Computed values

RPBE//rev-vdW-DF2 predicts that the reaction NbCp(CO)4(g) + 16/3 SiH2Cl2(g) → NbSi2(s) + 10/3 SiHCl3(g) + 5/3 CH3CCH(g) + 4 CO(g) + 5/2 H2(g) + 2/3 HCl(g) (remark: this method missed its lab check, putting depositions too far uphill) has a reaction energy (electronic) of 4.10 eV, a Gibbs free energy change at 200 °C for gaseous reactants and products each at 1 bar of 0.07 eV, a Gibbs free energy change at 300 °C for gaseous reactants and products each at 1 bar of -0.70 eV and a Gibbs free energy change at 400 °C for gaseous reactants and products each at 1 bar of -1.46 eV.
RPBE//rev-vdW-DF2 gives the reaction Mo((CH3)3CN)2Cl2(g) + 2 SiH(CH3)3(g) → Mo(s) + 2 SiCl(CH3)3(g) + 2 CH3C(CH2)CH3(g) + 2 H2(g) + N2(g) (remark: this method missed its lab check, putting depositions too far uphill) a reaction energy (electronic) of 0.34 eV, a Gibbs free energy change at 200 °C for gaseous reactants and products each at 1 bar of -2.79 eV, a Gibbs free energy change at 300 °C for gaseous reactants and products each at 1 bar of -3.35 eV and a Gibbs free energy change at 400 °C for gaseous reactants and products each at 1 bar of -3.91 eV.
RPBE//rev-vdW-DF2 predicts that the reaction 6 TiAl(s) + Ti(CH3)Cl3(g) → 3 TiAl2(s) + 3/2 TiCl2(s) + 3/2 TiH2(s) + TiC(s) (remark: this method missed its lab check, putting depositions too far uphill) has a reaction energy (electronic) of -1.84 eV, a Gibbs free energy change at 200 °C for gaseous reactants and products each at 1 bar of -0.49 eV, a Gibbs free energy change at 300 °C for gaseous reactants and products each at 1 bar of -0.18 eV and a Gibbs free energy change at 400 °C for gaseous reactants and products each at 1 bar of 0.12 eV.
r2SCAN+rVV10//rev-vdW-DF2 gives the reaction Ru(CH3)Cp(CO)2(g) + CH3CH2OH(g) → Ru(s) + CpH(g) + CH3CHO(g) + 2 CO(g) + CH4(g) (remark: this method missed its lab check, putting depositions too far uphill) a reaction energy (electronic) of 2.13 eV, a Gibbs free energy change at 200 °C for gaseous reactants and products each at 1 bar of -0.21 eV, a Gibbs free energy change at 300 °C for gaseous reactants and products each at 1 bar of -0.64 eV and a Gibbs free energy change at 400 °C for gaseous reactants and products each at 1 bar of -1.06 eV.
optB88-vdW//rev-vdW-DF2 gives the reaction Rh(acac)(cod)(g) + 53/4 O2(g) → Rh(s) + 13 CO2(g) + 7 H2(g) + 5/2 H2O(g) (acac: acetylacetonate, cod: 1,5-cyclooctadiene) (remark: this method missed its lab check, putting depositions too far uphill) a reaction energy (electronic) of -52.20 eV, a Gibbs free energy change at 200 °C for gaseous reactants and products each at 1 bar of -58.08 eV, a Gibbs free energy change at 300 °C for gaseous reactants and products each at 1 bar of -59.09 eV and a Gibbs free energy change at 400 °C for gaseous reactants and products each at 1 bar of -60.13 eV.
RPBE//rev-vdW-DF2 predicts that the reaction NiCp(NO)(g) + 2 SiH3CH3(g) → NiSi2(s) + 1/3 CpH(g) + 2/3 C2H2(g) + HCN(g) + CO(g) + 10/3 H2(g) + 2 CH3(g) (remark: this method missed its lab check, putting depositions too far uphill) has a reaction energy (electronic) of 4.65 eV, a Gibbs free energy change at 200 °C for gaseous reactants and products each at 1 bar of 0.61 eV, a Gibbs free energy change at 300 °C for gaseous reactants and products each at 1 bar of -0.12 eV and a Gibbs free energy change at 400 °C for gaseous reactants and products each at 1 bar of -0.85 eV.
rev-vdW-DF2 predicts that the reaction Ir(Me-amd)(CO)2(g) + 1/2 O3(g) → Ir(s) + CH3NC(CH3)NCH2(g) + 2 CO(g) + 1/2 O2(g) + 1/2 H2O(g) (Me-amd: N,N'-dimethylacetamidinate) (remark: this method missed its lab check, putting depositions too far uphill) has a reaction energy (electronic) of 0.69 eV, a Gibbs free energy change at 200 °C for gaseous reactants and products each at 1 bar of -1.19 eV, a Gibbs free energy change at 300 °C for gaseous reactants and products each at 1 bar of -1.54 eV and a Gibbs free energy change at 400 °C for gaseous reactants and products each at 1 bar of -1.89 eV.